Computed values

When the Ti-O pair (Ti on Mo's site and interstitial O) in molybdenum (#229) (108-site supercell, pair separation 1.94 Å, 2 common host neighbors, O coordinated by 3 Mo) is calculated with PBEsol on rescaled r2SCAN geometries (remark: not checked against measurements), the binding energy (positive if they attract) is 0.620 eV. We ran RPBE on r2SCAN+rVV10 geometries on one In atom on a free-standing graphene membrane with a F-terminated nanopore made by removing one six-membered ring, with 6 rim atoms bearing one F each (remark: the same calculation in r2SCAN+rVV10 missed its lab check; a lower state that displaces an atom of the sheet isn't counted) and found that its binding energy (at its deepest site, against the free atom, positive if bound) is 0.46 eV and its energy relative to an adatom on the pristine sheet (at its deepest site) is -0.09 eV. We ran HSE06+rVV10 on r2SCAN+rVV10 geometries on one Pb atom on free-standing monolayer 1T-PtS2 with two S vacancies, one in each face and as close as they can be (remark: the same calculation in r2SCAN+rVV10 missed its lab check; the empty opening is metastable) and found that its binding energy (at its deepest site, against the free atom, positive if bound) is 4.21 eV and its energy relative to the free atom (at the transition state for passing through) is -2.38 eV. When one Ag atom on free-standing monolayer h-BN with a single B vacancy, at 6% biaxial tension is calculated with r2SCAN+rVV10 (remark: this method missed its lab check), the binding energy (at its deepest site, against the free atom, positive if bound) is 4.19 eV, the energy relative to the free atom (at the transition state for passing through) is -3.55 eV, the energy relative to bulk Ag (at its deepest site) is -1.02 eV, the energy relative to bulk Ag (at the transition state for passing through) is -0.38 eV, the energy relative to an adatom on the pristine sheet (at its deepest site) is -3.85 eV and the energy relative to an adatom on the pristine sheet (at the transition state for passing through) is -3.21 eV. When a single Au adatom on free-standing monolayer h-BN with a six-atom ring vacancy is calculated with HSE06+rVV10 on r2SCAN+rVV10 geometries (remark: the same calculation in r2SCAN+rVV10 missed its lab check), the binding energy (at its deepest site, against the free atom, positive if bound) is 3.74 eV and the energy relative to an adatom on the pristine sheet (at its deepest site) is -3.42 eV. When one C atom on free-standing monolayer h-BN with a single B vacancy is calculated with RPBE-D3(0) on r2SCAN+rVV10 geometries (remark: barely checked against measurements), the binding energy (at its deepest site, against the free atom, positive if bound) is 13.05 eV. When isolated Al atom on free-standing monolayer 1H-MoS$_2$ stretched biaxially by 2%, with two closest-spaced S vacancies on opposite faces is calculated with r2SCAN+rVV10 (remark: this method missed its lab check), the binding energy (at its deepest site, against the free atom, positive if bound) is 2.96 eV, the energy relative to the free atom (at the transition state for passing through) is -1.12 eV, the energy relative to bulk Al (at its deepest site) is 0.77 eV, the energy relative to bulk Al (at the transition state for passing through) is 2.61 eV, the energy relative to an adatom on the pristine sheet (at its deepest site) is -1.07 eV and the energy relative to an adatom on the pristine sheet (at the transition state for passing through) is 0.77 eV. When one palladium atom on free-standing monolayer 1H-MoTe$_2$ with oxygen in place of one tellurium of the upper face is calculated with r2SCAN+rVV10 (remark: this method missed its lab check), the binding energy (at its deepest site, against the free atom, positive if bound) is 2.86 eV, the energy relative to the free atom (at the transition state for passing through) is -1.37 eV, the energy relative to bulk Pd (at its deepest site) is 1.58 eV, the energy relative to bulk Pd (at the transition state for passing through) is 3.07 eV, the energy relative to an adatom on the pristine sheet (at its deepest site) is 0.01 eV and the energy relative to an adatom on the pristine sheet (at the transition state for passing through) is 1.50 eV. When one lithium atom on free-standing monolayer 1H-MoS$_2$ with oxygen in place of one sulfur of the upper face is calculated with r2SCAN+rVV10 (remark: this method missed its lab check), the binding energy (at its deepest site, against the free atom, positive if bound) is 2.34 eV, the energy relative to the free atom (at the transition state for passing through) is 2.65 eV, the energy relative to bulk Li (at its deepest site) is -0.72 eV, the energy relative to bulk Li (at the transition state for passing through) is 4.27 eV, the energy relative to an adatom on the pristine sheet (at its deepest site) is -0.44 eV and the energy relative to an adatom on the pristine sheet (at the transition state for passing through) is 4.55 eV. When one Ta atom on free-standing pristine monolayer GaS is calculated with HSE06+rVV10 on r2SCAN+rVV10 geometries (remark: the same calculation in r2SCAN+rVV10 missed its lab check; a lower state that displaces an atom of the sheet isn't counted), the binding energy (at its deepest site, against the free atom, positive if bound) is 4.03 eV. When single Ir atom on suspended single-layer 1T-TiS$_2$ with one V_S in the top face is calculated with RPBE on r2SCAN+rVV10 geometries (remark: the same calculation in r2SCAN+rVV10 missed its lab check), the binding energy (at its deepest site, against the free atom, positive if bound) is 5.12 eV, the energy relative to the free atom (at the transition state for passing through) is -3.52 eV, the energy relative to an adatom on the pristine sheet (at its deepest site) is -0.42 eV and the energy relative to an adatom on the pristine sheet (at the transition state for passing through) is 1.18 eV. We ran r2SCAN+rVV10 on one Fe atom on free-standing single-layer 1H-MoS$_2$ with a lone substitutional Re on one Mo position (remark: this method missed its lab check) and found that its binding energy (at its deepest site, against the free atom, positive if bound) is 2.35 eV, its energy relative to the free atom (at the transition state for passing through) is -0.45 eV, its energy relative to bulk Fe (at its deepest site) is 2.54 eV, its energy relative to bulk Fe (at the transition state for passing through) is 4.44 eV, its energy relative to an adatom on the pristine sheet (at its deepest site) is -0.27 eV and its energy relative to an adatom on the pristine sheet (at the transition state for passing through) is 1.63 eV.